Calculated properties

compound	case	theory	Hirshfeld spin population ρ_spin(P)	Hirshfeld-integrated spin density on the O atom without attached H
gaseous H3PO4⁺	doublet, cation of: phosphoric acid	ωB97X-D3(BJ)	0.05	0.85